Relaxed structures from a DFT study of interstitial B at the prismatic ⟨a⟩ edge dislocation in Zr (P63/mmc)

They can include metastable forms and reference structures, such as a clean host or a free molecule. Learned potentials proposed many of the starting structures, and made any amorphous part.

The defect in the dipole's cell (BZr648), relaxed in PBEsol with the first 420 atoms held:
649
Lattice="42.8226 0 0 1.4974 33.2304 0 0 0 10.2462" pbc="T T T"
Zr 25.672 1.623 0.001
Zr 22.397 1.718 0.001
Zr 19.105 1.843 0.001
Zr 42.098 1.768 0.001
Zr 2.595 1.905 0.001
Zr 5.899 1.98 0.001
Zr 9.207 1.999 0
Zr 12.515 1.992 0
Zr 15.815 1.95 0.001
Zr 27.325 4.314 0.002
Zr 30.59 4.271 0.002
Zr 33.858 4.281 0.002
Zr 37.131 4.336 0.002
Zr 24.057 4.397 0.002
Zr 40.414 4.427 0.001
Zr 20.778 4.509 0.001
Zr 0.894 4.551 0.001
Zr 17.471 4.646 0.001
Zr 4.231 4.682 0.001
Zr 7.544 4.727 0
Zr 10.853 4.735 0
Zr 14.162 4.714 0.001
Zr 28.981 7.032 0.002
Zr 32.212 7.011 0.002
Zr 35.45 7.041 0.002
Zr 25.745 7.098 0.002
Zr 38.702 7.116 0.001
Zr 22.488 7.199 0.002
Zr 41.988 7.227 0.001
Zr 19.185 7.325 0.002
Zr 2.51 7.369 0
Zr 5.886 7.537 -0.001
Zr 15.815 7.493 0.002
Zr 9.193 7.571 0
Zr 12.492 7.559 0
Zr 27.467 9.833 0.002
Zr 30.615 9.784 0.002
Zr 33.768 9.786 0.002
Zr 36.917 9.84 0.002
Zr 24.33 9.92 0.002
Zr 40.05 9.937 0.001
Zr 21.213 10.041 0.002
Zr 43.151 10.082 0
Zr 18.153 10.219 0.001
Zr 3.355 10.304 0
Zr 6.324 10.525 0
Zr 15.158 10.459 0
Zr 9.267 10.57 -0.001
Zr 12.204 10.558 0.001
Zr 29.077 12.608 0.002
Zr 25.98 12.685 0.002
Zr 22.896 12.801 0.002
Zr 41.447 12.831 0.001
Zr 1.659 13.036 0
Zr 19.847 12.976 0.001
Zr 4.687 13.236 0
Zr 16.818 13.181 0.001
Zr 7.727 13.33 0
Zr 10.751 13.344 0
Zr 13.777 13.309 0.001
Zr 24.507 15.57 0.001
Zr 21.46 15.733 0.001
Zr 18.414 15.911 0.001
Zr 3.085 15.954 0
Zr 15.351 16.044 0
Zr 6.154 16.076 0
Zr 9.221 16.135 0
Zr 12.281 16.124 0
Zr 23.054 18.491 0.001
Zr 19.999 18.65 0.001
Zr 4.565 18.797 0
Zr 16.923 18.771 0
Zr 7.654 18.88 0
Zr 10.747 18.906 0
Zr 13.839 18.861 0
Zr 21.606 21.376 0
Zr 18.519 21.497 0
Zr 6.061 21.604 0
Zr 12.302 21.647 0
Zr 15.416 21.59 0
Zr 9.18 21.653 0
Zr 20.145 24.205 0
Zr 17.028 24.303 0
Zr 7.579 24.374 0
Zr 10.735 24.395 0
Zr 13.888 24.37 0
Zr 22.065 26.892 0
Zr 18.805 26.991 0
Zr 5.873 27.066 0.001
Zr 9.109 27.109 0
Zr 12.341 27.111 0
Zr 15.57 27.069 0
Zr 23.828 29.511 0.001
Zr 20.538 29.638 0
Zr 17.263 29.738 0
Zr 7.441 29.791 0
Zr 10.717 29.817 0
Zr 13.992 29.8 0
Zr 22.217 32.285 0.001
Zr 18.929 32.405 0.001
Zr 5.774 32.464 0.001
Zr 9.064 32.509 0
Zr 12.359 32.514 0
Zr 15.648 32.483 0.001
Zr 24.01 0.812 2.562
Zr 20.722 0.927 2.562
Zr 0.959 1.019 2.562
Zr 17.437 1.04 2.562
Zr 4.252 1.104 2.562
Zr 7.548 1.144 2.562
Zr 10.858 1.146 2.562
Zr 14.158 1.115 2.562
Zr 28.945 3.427 2.563
Zr 25.674 3.481 2.563
Zr 38.778 3.525 2.563
Zr 22.4 3.577 2.563
Zr 42.074 3.641 2.563
Zr 19.111 3.702 2.562
Zr 2.565 3.772 2.562
Zr 5.868 3.815 2.562
Zr 9.192 3.811 2.562
Zr 12.52 3.81 2.562
Zr 15.829 3.793 2.562
Zr 30.59 6.118 2.563
Zr 33.822 6.127 2.563
Zr 24.126 6.227 2.563
Zr 27.36 6.154 2.563
Zr 37.06 6.177 2.563
Zr 20.871 6.325 2.563
Zr 40.314 6.259 2.563
Zr 0.78 6.364 2.562
Zr 4.149 6.444 2.561
Zr 7.514 6.436 2.561
Zr 10.855 6.436 2.562
Zr 14.204 6.439 2.563
Zr 17.565 6.43 2.563
Zr 32.183 8.837 2.564
Zr 25.886 8.916 2.563
Zr 29.029 8.854 2.564
Zr 35.339 8.866 2.564
Zr 38.481 8.937 2.563
Zr 22.765 9.011 2.563
Zr 41.598 9.038 2.562
Zr 19.672 9.122 2.563
Zr 1.852 9.156 2.561
Zr 7.788 9.242 2.561
Zr 10.742 9.245 2.56
Zr 13.693 9.245 2.559
Zr 4.849 9.253 2.56
Zr 16.643 9.253 2.563
Zr 27.494 11.63 2.563
Zr 30.61 11.58 2.564
Zr 33.733 11.583 2.563
Zr 36.851 11.641 2.563
Zr 24.39 11.719 2.563
Zr 39.957 11.738 2.563
Zr 21.299 11.835 2.563
Zr 43.042 11.869 2.562
Zr 3.256 12.031 2.561
Zr 18.245 11.991 2.562
Zr 6.252 12.135 2.561
Zr 9.245 12.12 2.561
Zr 12.247 12.128 2.562
Zr 15.234 12.129 2.562
Zr 25.983 14.445 2.563
Zr 22.905 14.56 2.562
Zr 19.847 14.716 2.562
Zr 1.649 14.751 2.562
Zr 4.686 14.91 2.562
Zr 16.806 14.877 2.562
Zr 7.721 14.977 2.562
Zr 10.741 14.984 2.562
Zr 13.764 14.97 2.562
Zr 24.488 17.296 2.563
Zr 21.44 17.472 2.562
Zr 18.396 17.64 2.562
Zr 6.146 17.778 2.561
Zr 9.209 17.829 2.561
Zr 12.265 17.821 2.561
Zr 15.333 17.754 2.562
Zr 23.052 20.226 2.562
Zr 20.008 20.408 2.561
Zr 16.929 20.532 2.562
Zr 7.631 20.631 2.562
Zr 13.832 20.615 2.561
Zr 10.731 20.654 2.562
Zr 21.695 23.168 2.561
Zr 18.584 23.295 2.561
Zr 6 23.404 2.562
Zr 12.303 23.443 2.561
Zr 15.45 23.387 2.561
Zr 9.15 23.45 2.561
Zr 20.449 26.014 2.561
Zr 17.187 26.119 2.561
Zr 7.483 26.199 2.562
Zr 10.718 26.221 2.562
Zr 13.95 26.192 2.561
Zr 22.161 28.705 2.562
Zr 18.88 28.819 2.561
Zr 5.808 28.908 2.562
Zr 15.611 28.906 2.561
Zr 9.079 28.956 2.562
Zr 12.346 28.957 2.561
Zr 23.836 31.37 2.562
Zr 20.542 31.496 2.562
Zr 4.143 31.59 2.562
Zr 17.265 31.596 2.562
Zr 7.425 31.656 2.562
Zr 10.708 31.683 2.562
Zr 13.991 31.662 2.562
Zr 25.672 1.623 5.125
Zr 22.397 1.718 5.124
Zr 19.105 1.843 5.124
Zr 42.098 1.768 5.124
Zr 2.595 1.905 5.124
Zr 5.899 1.98 5.124
Zr 9.207 1.999 5.123
Zr 12.515 1.992 5.123
Zr 15.815 1.95 5.124
Zr 27.325 4.314 5.125
Zr 30.59 4.271 5.125
Zr 33.857 4.28 5.125
Zr 37.131 4.336 5.125
Zr 24.057 4.397 5.125
Zr 40.414 4.427 5.124
Zr 20.778 4.509 5.124
Zr 0.894 4.551 5.124
Zr 17.471 4.646 5.124
Zr 4.231 4.682 5.124
Zr 7.544 4.728 5.123
Zr 10.853 4.735 5.123
Zr 14.162 4.714 5.124
Zr 28.981 7.032 5.125
Zr 32.212 7.011 5.125
Zr 35.45 7.041 5.125
Zr 25.745 7.098 5.125
Zr 38.702 7.116 5.125
Zr 22.489 7.199 5.125
Zr 41.988 7.227 5.124
Zr 19.185 7.325 5.125
Zr 2.51 7.369 5.123
Zr 5.886 7.537 5.122
Zr 15.815 7.493 5.125
Zr 9.193 7.571 5.123
Zr 12.492 7.559 5.123
Zr 27.467 9.833 5.125
Zr 30.615 9.784 5.125
Zr 33.768 9.786 5.125
Zr 36.917 9.84 5.125
Zr 24.33 9.92 5.125
Zr 40.05 9.937 5.124
Zr 21.213 10.041 5.125
Zr 43.151 10.082 5.123
Zr 18.153 10.219 5.124
Zr 3.355 10.304 5.123
Zr 6.324 10.525 5.123
Zr 15.158 10.459 5.123
Zr 9.267 10.57 5.123
Zr 12.204 10.558 5.124
Zr 29.077 12.608 5.125
Zr 25.98 12.685 5.125
Zr 22.896 12.801 5.125
Zr 41.447 12.831 5.124
Zr 1.659 13.036 5.123
Zr 19.847 12.975 5.125
Zr 4.687 13.236 5.123
Zr 16.818 13.181 5.124
Zr 7.727 13.33 5.123
Zr 10.75 13.344 5.123
Zr 13.776 13.309 5.124
Zr 24.507 15.57 5.124
Zr 21.46 15.733 5.124
Zr 18.414 15.911 5.124
Zr 3.085 15.954 5.123
Zr 15.351 16.044 5.124
Zr 6.154 16.076 5.123
Zr 9.221 16.135 5.123
Zr 12.281 16.124 5.123
Zr 23.054 18.491 5.124
Zr 19.999 18.65 5.124
Zr 4.565 18.797 5.123
Zr 16.923 18.771 5.124
Zr 7.654 18.88 5.123
Zr 10.747 18.906 5.123
Zr 13.839 18.861 5.123
Zr 21.606 21.376 5.123
Zr 18.519 21.497 5.123
Zr 6.061 21.604 5.123
Zr 12.302 21.647 5.123
Zr 15.416 21.59 5.123
Zr 9.18 21.653 5.123
Zr 20.145 24.205 5.123
Zr 17.028 24.303 5.123
Zr 7.579 24.374 5.123
Zr 10.735 24.395 5.123
Zr 13.888 24.37 5.123
Zr 22.065 26.892 5.123
Zr 18.805 26.991 5.123
Zr 5.873 27.066 5.124
Zr 9.109 27.109 5.123
Zr 12.341 27.111 5.123
Zr 15.57 27.069 5.123
Zr 23.828 29.511 5.124
Zr 20.538 29.638 5.123
Zr 17.263 29.738 5.123
Zr 7.441 29.791 5.123
Zr 10.717 29.817 5.123
Zr 13.992 29.8 5.123
Zr 22.217 32.285 5.124
Zr 18.929 32.405 5.124
Zr 5.774 32.464 5.124
Zr 9.064 32.509 5.124
Zr 12.359 32.514 5.123
Zr 15.648 32.483 5.124
Zr 24.01 0.812 7.685
Zr 20.722 0.927 7.685
Zr 0.959 1.019 7.685
Zr 17.437 1.04 7.685
Zr 4.252 1.104 7.685
Zr 7.547 1.144 7.685
Zr 10.857 1.146 7.685
Zr 14.158 1.115 7.685
Zr 28.945 3.427 7.686
Zr 25.674 3.481 7.686
Zr 38.778 3.526 7.686
Zr 22.4 3.577 7.686
Zr 42.074 3.641 7.686
Zr 19.111 3.702 7.685
Zr 2.565 3.772 7.686
Zr 5.868 3.815 7.685
Zr 9.192 3.811 7.685
Zr 12.52 3.81 7.685
Zr 15.829 3.793 7.685
Zr 30.59 6.118 7.686
Zr 33.822 6.127 7.686
Zr 24.126 6.227 7.686
Zr 27.36 6.154 7.686
Zr 37.06 6.177 7.686
Zr 20.871 6.325 7.686
Zr 40.314 6.259 7.686
Zr 0.78 6.364 7.685
Zr 4.149 6.444 7.684
Zr 7.513 6.436 7.684
Zr 10.855 6.436 7.685
Zr 14.203 6.439 7.686
Zr 17.565 6.43 7.686
Zr 32.183 8.837 7.687
Zr 25.886 8.916 7.686
Zr 29.029 8.854 7.687
Zr 35.339 8.866 7.687
Zr 38.481 8.937 7.686
Zr 22.765 9.011 7.686
Zr 41.598 9.038 7.685
Zr 19.672 9.122 7.686
Zr 1.852 9.156 7.684
Zr 7.788 9.242 7.684
Zr 10.742 9.245 7.683
Zr 13.693 9.245 7.682
Zr 4.849 9.253 7.683
Zr 16.643 9.253 7.686
Zr 27.495 11.63 7.686
Zr 30.61 11.58 7.687
Zr 33.733 11.583 7.687
Zr 36.851 11.641 7.686
Zr 24.39 11.719 7.686
Zr 39.957 11.738 7.686
Zr 21.299 11.835 7.686
Zr 43.042 11.869 7.685
Zr 3.256 12.031 7.684
Zr 18.245 11.991 7.685
Zr 6.252 12.135 7.684
Zr 9.245 12.12 7.684
Zr 12.247 12.129 7.685
Zr 15.234 12.129 7.685
Zr 25.983 14.445 7.686
Zr 22.905 14.56 7.686
Zr 19.847 14.716 7.685
Zr 1.649 14.751 7.685
Zr 4.686 14.91 7.685
Zr 16.806 14.877 7.685
Zr 7.721 14.977 7.685
Zr 10.741 14.984 7.685
Zr 13.764 14.969 7.685
Zr 24.488 17.296 7.686
Zr 21.44 17.472 7.685
Zr 18.396 17.64 7.685
Zr 6.146 17.778 7.684
Zr 9.209 17.829 7.684
Zr 12.265 17.821 7.684
Zr 15.333 17.754 7.685
Zr 23.052 20.226 7.685
Zr 20.008 20.408 7.684
Zr 16.929 20.532 7.684
Zr 7.631 20.631 7.685
Zr 13.832 20.615 7.684
Zr 10.731 20.654 7.685
Zr 21.695 23.168 7.684
Zr 18.584 23.295 7.684
Zr 6 23.404 7.685
Zr 12.303 23.443 7.684
Zr 15.45 23.387 7.684
Zr 9.15 23.45 7.684
Zr 20.449 26.014 7.684
Zr 17.187 26.119 7.684
Zr 7.483 26.199 7.685
Zr 10.719 26.221 7.684
Zr 13.95 26.192 7.684
Zr 22.161 28.705 7.685
Zr 18.88 28.819 7.685
Zr 5.808 28.908 7.685
Zr 15.611 28.906 7.684
Zr 9.079 28.956 7.684
Zr 12.346 28.957 7.685
Zr 23.836 31.37 7.685
Zr 20.542 31.496 7.685
Zr 4.143 31.59 7.685
Zr 17.265 31.596 7.685
Zr 7.425 31.656 7.685
Zr 10.708 31.683 7.685
Zr 13.991 31.662 7.685
Zr 28.95 1.558 0.001
Zr 32.175 12.572 0.004
Zr 35.277 12.604 0.005
Zr 38.372 12.689 0.004
Zr 30.636 15.403 0.008
Zr 33.692 15.393 0.014
Zr 27.57 15.464 0.004
Zr 36.757 15.456 0.011
Zr 39.822 15.575 0.007
Zr 42.858 15.773 0.002
Zr 32.154 18.236 0.021
Zr 35.175 18.234 0.028
Zr 26.093 18.334 0.003
Zr 29.135 18.251 0.009
Zr 38.222 18.316 0.018
Zr 41.246 18.514 0.001
Zr 27.663 21.085 0.007
Zr 30.652 21.093 0.011
Zr 33.645 21.074 0.047
Zr 24.654 21.217 0.003
Zr 2.952 21.513 0
Zr 35.098 23.897 0.035
Zr 26.26 23.958 0.011
Zr 29.205 23.98 0.033
Zr 23.236 24.092 0.002
Zr 41.053 24.104 0.005
Zr 4.436 24.31 -0.001
Zr 25.36 26.787 0.003
Zr 28.692 26.794 0
Zr 32.007 26.819 0.033
Zr 27.09 29.439 0.008
Zr 30.387 29.438 0.017
Zr 4.166 29.725 0
Zr 28.766 32.12 0.003
Zr 25.493 32.184 0.003
Zr 2.482 32.37 0
Zr 36.639 21.058 0.075
Zr 32.133 23.995 0.065
Zr 39.539 22.957 2.548
Zr 33.736 25.677 2.537
Zr 37.06 25.743 2.504
Zr 40.444 25.889 2.548
Zr 35.388 28.489 2.511
Zr 38.725 28.577 2.543
Zr 33.742 31.222 2.543
Zr 37.041 31.256 2.537
Zr 27.287 0.748 2.562
Zr 30.588 0.714 2.556
Zr 33.875 0.715 2.554
Zr 37.163 0.783 2.552
Zr 40.467 0.89 2.558
Zr 32.223 3.411 2.561
Zr 35.494 3.447 2.561
Zr 32.159 14.323 2.57
Zr 29.068 14.362 2.567
Zr 35.255 14.359 2.571
Zr 38.342 14.45 2.567
Zr 41.423 14.574 2.564
Zr 30.623 17.101 2.576
Zr 33.683 17.097 2.58
Zr 27.555 17.177 2.568
Zr 36.75 17.168 2.576
Zr 39.826 17.291 2.566
Zr 42.866 17.497 2.56
Zr 3.084 17.667 2.561
Zr 29.133 19.919 2.573
Zr 32.152 19.886 2.591
Zr 35.168 19.911 2.607
Zr 26.087 20.028 2.566
Zr 38.232 20.01 2.571
Zr 41.238 20.24 2.558
Zr 1.456 20.422 2.559
Zr 4.537 20.553 2.561
Zr 30.709 22.667 2.589
Zr 33.634 22.653 2.605
Zr 36.568 22.741 2.626
Zr 27.75 22.752 2.575
Zr 24.751 22.983 2.566
Zr 42.588 23.171 2.553
Zr 2.868 23.312 2.559
Zr 27.109 25.72 2.563
Zr 30.422 25.669 2.566
Zr 23.748 25.885 2.562
Zr 43.781 26.024 2.556
Zr 4.236 26.131 2.56
Zr 28.768 28.505 2.567
Zr 32.079 28.522 2.569
Zr 25.465 28.567 2.564
Zr 42.055 28.708 2.552
Zr 2.529 28.824 2.557
Zr 27.123 31.273 2.564
Zr 30.412 31.254 2.561
Zr 40.355 31.358 2.55
Zr 43.672 31.489 2.557
Zr 32.231 1.542 5.123
Zr 28.948 1.559 5.122
Zr 35.511 1.58 5.119
Zr 38.797 1.658 5.119
Zr 32.176 12.573 5.126
Zr 35.277 12.604 5.126
Zr 38.372 12.69 5.124
Zr 30.641 15.406 5.132
Zr 33.694 15.397 5.135
Zr 27.573 15.467 5.127
Zr 36.757 15.458 5.131
Zr 39.821 15.576 5.126
Zr 42.858 15.773 5.122
Zr 35.176 18.247 5.144
Zr 26.095 18.335 5.128
Zr 29.142 18.258 5.133
Zr 32.169 18.253 5.134
Zr 38.222 18.322 5.119
Zr 41.251 18.512 5.123
Zr 1.486 18.676 5.125
Zr 27.667 21.086 5.134
Zr 36.655 21.072 5.124
Zr 24.655 21.217 5.127
Zr 39.637 21.227 5.136
Zr 42.687 21.388 5.123
Zr 2.954 21.512 5.121
Zr 26.26 23.958 5.127
Zr 29.211 23.983 5.144
Zr 38.07 23.996 5.058
Zr 23.236 24.092 5.125
Zr 41.07 24.1 5.103
Zr 1.323 24.211 5.116
Zr 4.437 24.31 5.122
Zr 25.36 26.787 5.125
Zr 28.695 26.795 5.129
Zr 32.021 26.825 5.093
Zr 35.42 26.809 5.061
Zr 38.842 26.809 5.076
Zr 42.182 26.897 5.111
Zr 2.63 26.992 5.117
Zr 27.088 29.439 5.123
Zr 30.381 29.439 5.12
Zr 33.734 29.403 5.118
Zr 37.091 29.411 5.09
Zr 40.397 29.494 5.107
Zr 43.701 29.621 5.116
Zr 4.166 29.725 5.122
Zr 28.764 32.123 5.124
Zr 32.08 32.075 5.113
Zr 35.393 32.073 5.117
Zr 38.691 32.141 5.104
Zr 25.492 32.184 5.122
Zr 41.992 32.243 5.117
Zr 2.483 32.37 5.122
Zr 30.662 21.104 5.151
Zr 33.675 21.166 5.168
Zr 32.166 24.018 5.151
Zr 35.15 24.026 5.431
Zr 37.137 25.785 7.614
Zr 35.428 28.596 7.633
Zr 30.575 0.719 7.681
Zr 33.882 0.728 7.677
Zr 27.28 0.753 7.686
Zr 37.174 0.787 7.677
Zr 40.47 0.893 7.683
Zr 32.221 3.415 7.686
Zr 35.498 3.45 7.685
Zr 32.158 14.319 7.693
Zr 29.067 14.362 7.689
Zr 35.255 14.354 7.694
Zr 38.345 14.441 7.691
Zr 41.425 14.566 7.686
Zr 30.627 17.101 7.694
Zr 33.685 17.088 7.701
Zr 27.557 17.174 7.689
Zr 36.761 17.151 7.696
Zr 39.83 17.268 7.688
Zr 42.868 17.485 7.685
Zr 3.087 17.667 7.685
Zr 29.132 19.914 7.694
Zr 32.165 19.864 7.697
Zr 35.187 19.86 7.712
Zr 38.239 19.924 7.694
Zr 26.085 20.03 7.689
Zr 41.263 20.222 7.685
Zr 1.468 20.429 7.683
Zr 4.539 20.553 7.685
Zr 36.736 22.549 7.736
Zr 30.701 22.672 7.7
Zr 27.748 22.752 7.693
Zr 24.753 22.985 7.689
Zr 39.61 23.016 7.665
Zr 42.6 23.183 7.68
Zr 2.874 23.312 7.683
Zr 27.094 25.721 7.684
Zr 30.361 25.688 7.685
Zr 23.742 25.886 7.685
Zr 33.573 25.871 7.67
Zr 40.505 25.903 7.667
Zr 43.799 26.03 7.677
Zr 4.24 26.132 7.683
Zr 28.737 28.528 7.691
Zr 25.461 28.568 7.688
Zr 31.989 28.558 7.69
Zr 38.77 28.591 7.665
Zr 42.071 28.714 7.677
Zr 2.533 28.825 7.681
Zr 27.108 31.279 7.686
Zr 30.389 31.262 7.682
Zr 33.721 31.253 7.673
Zr 37.074 31.273 7.663
Zr 40.368 31.361 7.672
Zr 43.676 31.491 7.68
Zr 33.642 22.669 7.766
B 35.295 24.362 7.94
Zr 35.444 26.74 10.12
Zr 32.234 1.537 10.24
Zr 35.51 1.577 10.241
Zr 38.795 1.657 10.244
Zr 1.484 18.677 10.242
Zr 39.626 21.245 10.225
Zr 42.684 21.389 10.24
Zr 38.039 23.99 10.214
Zr 1.319 24.214 10.242
Zr 38.841 26.798 10.231
Zr 42.181 26.893 10.241
Zr 2.629 26.991 10.244
Zr 33.753 29.366 10.22
Zr 37.078 29.39 10.22
Zr 40.391 29.49 10.24
Zr 43.699 29.619 10.243
Zr 32.082 32.064 10.239
Zr 35.395 32.066 10.225
Zr 38.69 32.135 10.234
Zr 41.99 32.24 10.242
